Simulation summary

r2SCAN run on Si [Fd-3m, #227], substitutional Au on the Si site at the 30° Shockley partial dislocation, Burgers vector 1/6⟨112⟩, line along ⟨110⟩, glide plane (111), core structure: glide set, with its core atoms paired along the line, one defect per 15.4 Å of line finished: nearest-neighbor distance of Au at the dislocation core, charge state -1 = 2.4 Å, net atomic charge of Au at the dislocation core from Löwdin population analysis, charge state -1 = 0.71 e, distance of the lowest-energy site from the dislocation core centre, charge state -1 = 2.0 Å, excess Voronoi volume, in the undecorated dislocation core, of the lowest-energy site for defect charge -1 = 8.2 %